At the RPBE//rev-vdW-DF2 level, CH3C(C)O adsorbed on Si-terminated MnP-type RhSi(011) (axes b < a < c) (remark: the same calculation in rev-vdW-DF2 missed its lab check) shows a formation energy (against CH4(g), H2O(g) and H2(g)) of 4.18 eV. According to r2SCAN+rVV10//rev-vdW-DF2, the reaction AlCl3* + ScBr3* → AlBrCl3* + ScBr2* on Al/Sc-terminated Al3Sc(111) (remark: this method puts whole depositions too far uphill) has a reaction energy (each species adsorbed separately) of 1.39 eV. According to r2SCAN+rVV10//rev-vdW-DF2, the loss of one H atom from adsorbed AlH(CH$_{3}$) to the Al/Ni-terminated NiAl(110) surface, leaving Al(CH$_{3}$)* and H* (remark: this method puts whole depositions too far uphill) has a reaction energy (each species adsorbed separately) of -0.17 eV. At the HSE06//r2SCAN+rVV10 level, the reaction S(surface) + 2 H2O(g) → 2 O(surface) + H2S(g) + H2(g) on MoS$_{2}$ monolayer after replacement of 2.9 S/nm² with 2 O per S (1.40 nm^2 surface supercell) (remark: not checked against measurements; a rebuilt layer, which a real surface needn't reach; this coverage is unstable against its neighbours, or a lower structure was missed) shows a mean reaction energy (from zero up to this coverage) of 3.68 eV and a mean reaction energy (from 0.7 per nm² up to this coverage) of 3.68 eV. At the PBE0-D3(BJ) level, the gas-phase reaction NHBr2 → NHBr + Br (remark: not checked against measurements) shows a bond dissociation enthalpy at 298 K of 156.9 kJ/mol and a reaction entropy at 298 K and 1 bar of 130 J/(mol K). At the HSE06-D3//r2SCAN+rVV10 level, GaEt3 adsorbed on Si(100)-(2×1), with one Cl on each dimer atom (0.85 intact molecules per nm²) (remark: not checked against measurements; at best metastable, as a reacted form is lower in r2SCAN+rVV10) shows an adsorption energy (negative if bound) of -0.58 eV. According to r2SCAN ΔSCF on r2SCAN+rVV10 geometries, a C atom (bonded to 3 H and O) of intact adsorbed SiMe3(OMe) on pristine Ir(111) (adsorbed at an areal density of 0.98/nm²) (remark: not checked against measurements) has a core-level C 1s binding-energy shift (relative to C bonded to 3 H and O in gaseous SiMe3(OMe), after adding the adsorbate-free surface's work function) of -0.96 eV, an initial-state part of the C 1s shift (relative to C bonded to 3 H and O in gaseous SiMe3(OMe), after adding the adsorbate-free surface's work function) of 1.53 eV and a final-state (screening) part of the C 1s shift (relative to C bonded to 3 H and O in gaseous SiMe3(OMe), after adding the adsorbate-free surface's work function) of -2.49 eV. According to PBEsol on HSE06 geometries, Y on Si's site in beta-Si3N4 in P63/m (charge 0, spin 1/2, about Cs symmetry) has a net spin on all the N atoms of 0.99 electrons, a net spin on all the Si atoms of 0.01 electrons and a net spin on all the Y atoms of 0.00 electrons. According to PBE0-D3(BJ)//ωB97X-D3(BJ), the gas-phase dissociative ionization e⁻ + RuO(OH)2 → RuO(OH)⁺ + OH + 2 e⁻ (remark: not checked against measurements; a ground state's spin is unsure) has a thermochemical threshold energy at 0 K of 11.91 eV. At the RPBE level, bare TiN(100) shows a work function of 2.71 eV. At the ωB97X-D3(BJ) level, the gas-phase reaction SiCl3(CH2CH2CH3) + Si(OH)3(Si(OH)3) → Si(OH)3(SiCl2(CH2CH2CH3)) + SiCl(OH)3 (second reactant: a molecular model of an oxygen vacancy, which is an Si-Si bond; surface modeled: silica) shows a Si-Cl distance (reacting bond in the first reactant) of 2.04 Å, a Si-Cl Mayer bond order (reacting bond in the first reactant) of 1.20, a Hirshfeld charge on the Si in the first reactant of 0.36 e, a Si-Si distance (reacting bond in the second reactant) of 2.32 Å, a Si-Si Mayer bond order (reacting bond in the second reactant) of 0.88 and a Hirshfeld charge on the Si at the reaction site in the second reactant of 0.42 e. At the PBEsol on rescaled r2SCAN geometries level, a self-supporting film (orientation (111), thickness 0.46 nm) of trimolybdenum silicide in Pm-3n, no. 223 (conduction along [1-21] at 300 K, 7 layers of atoms, each face ending in silicon) (remark: not checked against measurements) shows a ballistic conductance per width (Fermi level shifted by -0.2 eV) of 1.24 G₀/nm, a ballistic conductance per width (Fermi level shifted by -0.1 eV) of 1.99 G₀/nm, a ballistic conductance per width (Fermi level shifted by +0.1 eV) of 2.56 G₀/nm and a ballistic conductance per width (Fermi level shifted by +0.2 eV) of 1.76 G₀/nm.